Task: estimate the DFT (r2SCAN) result for Ba₂Mg₂Sb₃ (space group C2/m, no. 12) (-0.5% [001] uniaxial strain).
Answer: calculated direct gap Eg,dir 0.565 eV

Q: What does hybrid DFT (HSE06) give for Li₂TlAsS₄ (space group I-42m, no. 121)?
A: The calculated direct gap Eg,dir is 2.488 eV and the median energy of optical excitations is 6.777 eV.

Task: estimate the HSE06+D3 result for CaAt₂ (space group P-3m1, no. 164).
Answer: calculated direct gap Eg,dir 3.910 eV and hole effective mass mh* harmonically averaged over directions 0.626 m_0

Task: estimate the GW (G0W0 from r²SCAN) result for SrGe3Te4 (space group Pm).
Answer: calculated direct gap Eg,dir 0.919 eV and median energy of optical excitations 2.800 eV